DFT results

the Σ65 (810)[001] symmetric tilt grain boundary in fcc Al was studied in DFT-r2SCAN, where its closest Al-Al approach equals 2.49 Å.

Within DFT-r2SCAN, the Σ77 (645)[11-2] symmetric tilt grain boundary in CsCl-type IrAl is found to have a closest Al-Al approach of 2.38 Å, a d_min(Al-Ir) of 2.43 Å and a closest Ir-Ir approach of 2.57 Å.

the Σ13 (510)[001] symmetric tilt grain boundary in CsCl-type NiAl was studied in DFT-r2SCAN, where its closest Al-Al approach equals 2.54 Å, its d_min(Al-Ni) equals 2.40 Å and its closest Ni-Ni approach equals 2.38 Å.

the Σ53 (6-41)[11-2] symmetric tilt grain boundary in CsCl-type RhAl was studied in DFT-r2SCAN, where its closest Al-Al approach equals 2.49 Å, its d_min(Al-Rh) equals 2.36 Å and its closest Rh-Rh approach equals 2.69 Å.

Within DFT-r2SCAN, RuAl (Pm-3m) (in biaxial tension in (110), equal strains in the plane, free along its normal) (remark: run without spin, though a magnetic state lies lower at the highest stress; past the first instability in r2SCAN) is found to have a shortest Al–Al bond length at peak stress among bonds present in the unstrained crystal of 3.03 Å and a longest Al–Al bond length at peak stress (bonds as defined in the unstrained crystal) of 3.31 Å.

khatyrkite (copper dialuminide) was studied in rev-vdW-DF2, where its nearest-neighbour Al-Al distance equals 2.707 Å, its shortest Al-Cu interatomic distance equals 2.581 Å and its nearest-neighbour Cu-Cu distance equals 2.437 Å.

Hf5Al3 (#193) was studied in rev-vdW-DF2 (remark: has imaginary modes), where its nearest-neighbour Al-Al distance equals 3.281 Å, its shortest Al-Hf interatomic distance equals 2.796 Å and its nearest-neighbour Hf-Hf distance equals 2.824 Å.

MoAl5 (#182) was studied in rev-vdW-DF2, where its nearest-neighbour Al-Al distance equals 2.746 Å and its shortest Al-Mo interatomic distance equals 2.746 Å.

Zr2Al3 (#43) was studied in rev-vdW-DF2, where its nearest-neighbour Al-Al distance equals 2.658 Å and its shortest Al-Zr interatomic distance equals 2.863 Å.

Within DFT-r2SCAN, the Σ17 (410)[001] symmetric tilt grain boundary in L12 Al3Sc is found to have a closest Al-Al approach of 2.55 Å, a d_min(Al-Sc) of 2.78 Å and a closest Sc-Sc approach of 3.55 Å.